When AgGaP2Se6 in P-31c is calculated with r2SCAN and r2SCAN+rVV10, the clamped-ion dielectric permittivity ε(∞) is 8.52, the ε_ion is 6.00, the n is 2.92, the Δn is 0.787, the electronic zero-frequency reflectivity R(0) is 0.240 and the clamped-ion polarisability is 40.2 Å³ per formula unit. We ran r²SCAN on Ca6GeO8 in Fm-3m and found that its clamped-ion dielectric permittivity ε(∞) is 3.37, its ε_ion is 8.24, its n is 1.84, its Δn is 0.000, its electronic zero-frequency reflectivity R(0) is 0.087 and its clamped-ion polarisability is 21.9 Å³ per formula unit. We ran HSE on LiB13C2 in Imma and found that its clamped-ion dielectric permittivity ε(∞) is 6.39, its n is 2.53, its Δn is 0.095, its electronic zero-frequency reflectivity R(0) is 0.187 and its clamped-ion polarisability is 18.8 Å³ per formula unit. When BaGdCuTe3 in Cmcm is calculated with r2SCAN+rVV10 and PBEsol, the clamped-ion dielectric permittivity ε(∞) is 9.91, the ε_ion is 7.31, the n is 3.15, the Δn is 0.288, the electronic zero-frequency reflectivity R(0) is 0.268 and the clamped-ion polarisability is 33.4 Å³ per formula unit. We ran HSE on SrCa2F6 in I4/mmm and found that its clamped-ion dielectric permittivity ε(∞) is 2.11, its n is 1.45, its Δn is 0.002, its electronic zero-frequency reflectivity R(0) is 0.034 and its clamped-ion polarisability is 8.33 Å³ per formula unit. We ran HSE on Ge3As2P in C2/m and found that its clamped-ion dielectric permittivity ε(∞) is 11.6, its n is 3.40, its Δn is 0.271, its electronic zero-frequency reflectivity R(0) is 0.298 and its clamped-ion polarisability is 25.5 Å³ per formula unit. We ran r²SCAN on KZnBr3·2H2O in P21/c and found that its clamped-ion dielectric permittivity ε(∞) is 2.71, its ε_ion is 3.98, its n is 1.65, its Δn is 0.053, its electronic zero-frequency reflectivity R(0) is 0.059 and its clamped-ion polarisability is 17.7 Å³ per formula unit. When LaTiSiO5 in C2/c is calculated with r2SCAN+U and HSE06, the clamped-ion dielectric permittivity ε(∞) is 3.70, the ε_ion is 14.0, the n is 1.92, the Δn is 0.077, the electronic zero-frequency reflectivity R(0) is 0.100 and the clamped-ion polarisability is 11.3 Å³ per formula unit.